Simulation summary

* ZrSiO4 (I41/amd), Y on Zr's site, in its lowest form at each charge: HSE06 (remark: the supercell may bias an open shell's anisotropy; not checked against measurements) hydrostatic strain-induced shift in formation energy for charge state q = 0 at ΔV/V = -1.5% 198 meV, hydrostatic strain-induced shift in formation energy for charge state q = 0 at ΔV/V = +1.5% -198 meV, strain-induced shift in formation energy under -2% in-plane biaxial strain on (001), charge state q = 0 292 meV, strain-induced shift in formation energy under +2% in-plane biaxial strain on (001), charge state q = 0 -258 meV, strain-induced shift in formation energy for the lowest-energy defect orientation, uniaxial stress along [100], -1% strain, q = 0 60 meV, strain-induced shift in formation energy for the lowest-energy defect orientation, uniaxial stress along [100], +1% strain, q = 0 -72 meV
* interstitial H in amorphous In-Ga-Zn oxide (In:Ga:Zn = 1:1:2), 162-atom sample no. 7, Fermi level at the conduction band minimum, against ½H2: HISS (remark: a learned potential made the glass; not checked against measurements) formation energy E_f at the most favorable site for charge -1, with the -1 state restricted to the hydride 0.13 eV
* the reaction MoH(Cp)* → MoH* + (Cp)* on Si-terminated hexagonal MoSi2(10-11): harmonic transition-state theory on rev-vdW-DF2 (remark: this method missed its lab check on barriers; the saddle has no imaginary mode on a rigid slab) lg(k_fwd/s⁻¹) at 200 °C -15.2, lg(k_fwd/s⁻¹) at 300 °C -10.3, lg(k_fwd/s⁻¹) at 400 °C -6.8, log10 k_b (s⁻¹ per site, unit coverages) at 300 °C 9.7
* gas-phase electron-impact dissociative ionization V(O)H3 + e⁻ → VH3⁺ (rearranged) + O + 2e⁻: B2GP-PLYP-D3(BJ)//ωB97X-D3(BJ) (remark: not checked against measurements) minimum energy thermochemically required for the reaction at 0 K 13.54 eV
* Sb in place of one N atom in the top plane of the TiN(100) surface, Sb relaxes off the site: RPBE on rescaled rev-vdW-DF2 geometries (remark: the same calculation in rev-vdW-DF2 missed its lab check on pure metals; reference state: run without spin, though it may be magnetic) energy change on moving the impurity to this site from an equivalent site 4.3 Å below the surface -9.46 eV
* gas-phase reaction SnCl3(NCO) → SnCl3 + NCO: CCSD(T)//PBE0-D3(BJ) (remark: not checked against measurements) bond-breaking enthalpy at 298 K 345.4 kJ mol⁻¹
* hydrogenated amorphous silicon carbonitride (SiCN:H) with 21% H (modelled as Si46N32C26H28), reaction Si-H + NH3 → Si-NH2 + H2 of one molecule with one Si-H bond, at one 1.49 Å bond picked as typical, with the attacked Si bonded to 1 H, 1 N and 2 C, and the leaving H to 1 Si: rev-vdW-DF2 on r²SCAN+rVV10 geometries (remark: the same calculation in r2SCAN+rVV10 missed its lab check on reaction energies; the glass is a bond-switching model; other bonds change too; this glass's gap and easiest reactions may be those of defects) final-state energy relative to the free reactant molecule and pristine glass (by-product in the gas phase, negative if exoergic) -0.04 eV
* gaseous BN⁺, quartet, cation of: boron mononitride: PBE0-D3(BJ)//ωB97X-D3(BJ) (remark: the doublet is spin-contaminated, so the true gap may differ much) change in electronic energy from quartet to doublet 0.31 eV
* freestanding MgO thin film with (100) surfaces and 7 cation layers derived from the Fm-3m rocksalt structure, 3×3 cell, bare, doped with 1 Ca for Mg per 79 Å² cell, dopants in the outermost cation layer: PBEsol on r²SCAN+rVV10 geometries (remark: the same calculation in r2SCAN+rVV10 missed its lab check) segregation energy from the film's middle (negative if favorable) -0.955 eV per Ca
* the gas-phase reaction Zr(nPr)(NMe2)3 → ZrH(NMe2)3 + propene: transition-state theory on PBE0-D3(BJ) (remark: not checked against measurements) log10 k_uni (s⁻¹) in the high-pressure limit at 200 °C -1.6, log10 k_uni (s⁻¹) in the high-pressure limit at 300 °C 1.0, log10 k_uni (s⁻¹) in the high-pressure limit at 400 °C 2.8
* a-In–Ga–Zn–O with cation ratio In:Ga:Zn = 4:2:3, O atom (neighbours Ga at 1.79 Å (which has 4 O), Zn at 2.03 Å (4 O), In at 2.06 Å (5 O); 2.32 Å from the defect) at an O vacancy (charge +2; the missing O was bonded to 2 In, 1 Ga and 1 Zn; nearest metals Ga at 2.1 Å, In at 2.4 Å, In at 2.5 Å, Zn at 2.7 Å and In at 3.0 Å), 1 eV line broadening, absolute energy scale set by the measured peak of ZnO: r²SCAN with a full core hole (remark: not checked against measurements; a learned potential made the glass) cross section at the 1st of 2 maxima in the O K-edge NEXAFS spectrum 1.17 Mb, cross section at the 2nd of 2 maxima in the O K-edge NEXAFS 0.44 Mb
* the reaction RuF2* → RuF* + F* on Ru(0001): r²SCAN+rVV10//rev-vdW-DF2 (remark: the same calculation in rev-vdW-DF2 missed its lab check) energy barrier for the surface reaction from the adsorbed initial state 0.18 eV
* perovskite-type BaTiO3, (001) film at +2% biaxial strain, space group Amm2, pseudocubic axes a ≤ b, single domain at 0 K and fixed strain: PBEsol (remark: the same calculation in r2SCAN+rVV10 missed its lab check; the cell is polar, so this may be a frozen ferroelectric's response) average static permittivity ⟨ε_s⟩ 65.8, out-of-plane static dielectric constant 137, static relative permittivity along the a axis 30.1, static relative permittivity along the b axis 30.2, static ε_r along c 137
* gas-phase reaction FeCp2 → FeCp + Cp: ωB97M-V//PBE0-D3(BJ) (remark: not checked against measurements; unsure, as CCSD(T) disagrees; a ground state's spin is unsure) bond-breaking enthalpy at 298 K 418.6 kJ mol⁻¹, ΔG_rxn at 298 K and 1 bar 342 kJ mol⁻¹, ΔG_rxn at 500 K and 1 bar 290 kJ mol⁻¹, ΔG_rxn at 700 K and 1 bar 240 kJ mol⁻¹
* GeCl4 on clean anatase TiO2(101), molecularly adsorbed at 0.86 per nm²: r²SCAN+rVV10 (remark: not checked against measurements; at best metastable, as a reacted form is lower in r2SCAN+rVV10) E_ad (negative values indicate attraction to the surface) -0.71 eV
* bare C54-TiSi2(001), reaction HfCl4 → HfCl3* + Cl* at a full inhibitor layer of bis(dimethylamino)dimethylsilane (bound by SiMe2(NMe2)2 → SiC4H12N* + C2H6N*; 1.3 per nm²), less one molecule per cell,, 1.57 nm² cell, gas at 10 Pa: transition-state theory on rev-vdW-DF2//r²SCAN+rVV10 (remark: not checked against measurements; its electronic state is in doubt; no saddle was found; the product can fall back, so it assumes a further step that takes 1 s; the products lie above the transition state; the slab has a lower form; with estimated vibrations) log10 of the net rate per site in s⁻¹ at 150 °C, ignoring competing reactions -2.2, log10 of the net rate per site in s⁻¹ at 250 °C, ignoring competing reactions -1.7, log10 of the net rate per site in s⁻¹ at 350 °C, ignoring competing reactions -1.5
* 4H-SiC, substitutional copper on the silicon site, at the h site of Si, total magnetic moment 2 μ_B for q = +1 and 3 μ_B for q = 0: DD-r²SCAN (remark: the spin is unsure; such values missed their lab check) Franck–Condon shift d_FC in charge state +1, from the geometry of charge state 0 0.19 eV, Huang–Rhys factor for lattice relaxation after the charge-state change 0 → +1, evaluated in charge state +1 2.6, energy of the effective phonon mode at charge +1, 1D configuration coordinate for the +1/0 transition 52 meV, Franck–Condon shift d_FC in charge state 0, from the geometry of charge state +1 0.20 eV, Huang–Rhys factor for lattice relaxation after the charge-state change +1 → 0, evaluated in charge state 0 2.8, energy of the effective phonon mode at charge 0, 1D configuration coordinate for the +1/0 transition 56 meV
* reaction of [Sn(H2O)5]²⁺ with C6H4N3⁻ in water to give [Sn(C6H5N3)(OH)(H2O)2]⁺ and 2 H2O, ligand, in any protonation state: benzotriazole: ωB97M-V/SMD//B3LYP-D4 with no outer waters (remark: this method missed its lab check; the method's mean absolute error on like measurements is 8.1 log units) log stability constant (log₁₀ K) at 25 °C 10.4, Δ_rG⦵(25 °C) -59.2 kJ mol⁻¹
* cuprite (Cu2O), zinc diffusing interstitially, path: the lowest for long-range travel, charge 0: r²SCAN (remark: a rival form or path lies close; not checked against measurements) ΔV_m (> 0 if the migration barrier rises under compression) 4.3 Å3, rate of change of the diffusion barrier with equibiaxial tensile strain in the (001) plane, lowest value over orientations -17 meV/%, biaxial strain sensitivity of the activation energy for migration, (001) plane, tension positive, signed maximum over orientations 8 meV/%, smallest signed change in migration barrier per unit tensile strain over all orientations, uniaxial stress along [110] -60 meV/%, highest change in migration barrier per unit tensile strain over all orientations, uniaxial stress along [110] 53 meV/%
* aqueous-phase ligand exchange between [AuCl3(H2O)] and Cl⁻ yielding [AuCl4]⁻ + H2O: r²SCAN-D4/SMD//B3LYP-D4 with 12 explicit outer waters (remark: the same calculation in ωB97M-V/SMD missed its lab check; the method's mean absolute error on like measurements is 1.9 log units) log stability constant (log₁₀ K) at 25 °C 3.9
* transition state of the gas-phase insertion WH2Cp2 + SiH2 → WH(SiH3)Cp2, singlet PES: ωB97X-D3(BJ) modulus of the imaginary frequency ω‡ 730 1/cm, net charge of the first reactant fragment from Hirshfeld population analysis 0.33 e
* the reaction NH3* + I* → NH2* + HI* on Si-terminated NbSi2(10-12): rev-vdW-DF2 nitrogen-hydrogen distance in the activated complex (bond being broken) 1.63 Å, hydrogen-iodine distance in the activated complex (bond being formed) 1.77 Å, magnitude of the TS imaginary frequency with the slab atoms held fixed 500 1/cm, q_Bader(ads) at the TS -0.65 e, ZPE correction to E_a,fwd -0.20 eV
* o-HfO2 (Pca21) with 6.25 cation % Y filled layer by layer into adjacent cation planes stacked along [001] and compensating vacancies at 1.56% of the O positions, zero stress, Hf30Y2O63 supercell, single domain, axis 1 ∥ long axis, axis 3 ∥ P (fluorite reference): HSE06 (remark: not checked against measurements) piezoelectric constant e33 -1.20 C m⁻², piezoelectric constant e31 -1.61 C m⁻², piezoelectric constant e32 -1.39 C m⁻², piezoelectric constant e15 -0.24 C m⁻², piezoelectric constant e24 0.53 C m⁻²
* gas-phase reaction BiEt2 → BiEt + Et: PBE0-D3(BJ) Bi-C bond distance to the departing ligand in the reactant complex 2.269 Å, total Mayer-Wiberg bond order to the leaving ligand 0.94, relaxed force constant of the breaking bond 168 N/m, Bader charge of the leaving ligand in the reactant -0.29 e, vertical bond dissociation energy, electronic energy only 225 kJ mol⁻¹